{"formula": "CaSi₂P₂O₂", "sg": "No. 43", "xc": "r2SCAN meta-GGA", "atomic volume [Å³ per atom]": 17.5}
{"formula": "CuHfSnO₅", "sg": "No. 19", "xc": "r²SCAN+rVV10", "atomic volume [Å³ per atom]": 11.6}